Computed values

## Ba2Mo2NO5 (P4/mmm)
PBEsol+DMFT results
largest local d moment surviving at long times in the paramagnet: 0.280 Bohr magnetons
max. instantaneous d moment: 1.696 Bohr magnetons
quasiparticle mass renormalization: 1.301